alpha-lithium oxide, substitutional Hg on the Li site, site fraction 1/32 by rev-vdW-DF2 → total magnetization of the cell 0.996 μB, largest local spin magnetic moment μ_spin 0.209 μB
Ba₂La₄As₃N₂ (101) in I4/mmm, 14.3 Å thin film by vdW-DF3-opt2 → work function 2.3 eV
Ba₂HfSe₄ (100) in I4/mmm, 5.1 Å thin film by PBEsol → electron affinity 3.2 eV
Ta₄W₄Mo₃ in C2/m by EAM (force field) → lowest optical-branch frequency at the BZ center (negative for an imaginary mode) 54.28 1/cm
InGa₂N₂As in Imm2 by HSE06 (remark: doubtful: it includes the strain energy of another functional's geometry) → ΔHf -0.1 eV atom⁻¹
AgP₂VS₆, neutral P on the S site (site 2 of 3) in a sheet, 20 atoms per supercell by LDA (remark: not the ground state; doubtful) → mean density of states in a window of roughly ±0.4 eV centred on EF 0.399 states/eV per atom, spin polarization ratio near the Fermi energy 8.45 %, total magnetization of the cell 0.649 μB, largest local spin magnetic moment μ_spin 1.118 μB
GeBiTe₃ in P3̄1m, 2D slab, 3-layer-thick film by rVV10 (remark: doubtful: the gap is so narrow that the bands may be inverted) → average electron effective mass 0.08 m_0
Ta4Nb2TiC7 in Cm, neutral Ta-on-Nb antisite (site 2 of 2), 42-atom cell, from the pure elements by r2SCAN-L (remark: doubtful: it includes the strain energy of another functional's geometry) → formation energy -0.1 eV
CrZrTaC₃ in Imm2, substitutional S on the C site (site 1 of 3), site fraction 1/15 by PBEsol → mean density of states in a window of roughly ±0.4 eV centred on EF 0.432 states/eV per atom, spin polarization ratio near the Fermi energy 18.74 %, total magnetization of the cell 8.024 μB, largest local spin magnetic moment μ_spin 1.872 μB
Hf2ZrTi2S10 in P-3m1, neutral F interstitial, 45-atom cell, from the pure elements by SevenNet-l3i5+D3(BJ) (machine-learned potential) → formation energy -1.4 eV
Ca6Mg5Al in Immm, (001) surface, 8.2 Å film by HSE06 → work function 3.2 eV
ZnHfN₂ (112̄0) in R3̄m, 8.3 Å thin film by HSE06 → calculated lowest direct bandgap 2.374 eV
Cd₅ZnS₃Se₃ in R3 by DD-PBE0 → calculated maximum bandgap in the neighbourhood of the Fermi energy 1.802 eV, calculated energy of the lowest unoccupied state relative to the highest occupied state 1.802 eV
Ag₂CdGeS₄ (100) in I4̄2m, 5.6 Å thin film by PBEsol → surface energy 0.6 J m-2
La₄Ti₃O₁₂ in R3̄ by r2SCAN → unit-cell parameter a 5.562 Å, length of lattice vector c 26.21 Å [experimental value: a = 5.551, c = 26.178 Å (12R)]
CaPd4Au8 in C2/m, neutral O interstitial, 26-atom cell, from the pure elements by HSE06 (remark: doubtful: it includes the strain energy of another functional's geometry) → formation energy 0.2 eV